Simulation summary

Mo3S2Te4 in P3m1, on the lattice of Sn3S2Te4 | LDA | net magnetic moment μ 0.44 μ_B/atom
Ag2MnSeO6 in R3, No. 146, spins up-up-down | CAM-B3LYP | net magnetic moment μ 0.10 μ_B/atom
Cr2TiTe2Se2 in Cm | PBEsol | net magnetic moment μ 0.93 μ_B/atom
Sc5Co4Sn in P4/mmm, No. 123 | LDA (VWN) | net magnetic moment μ 0.00 μ_B/atom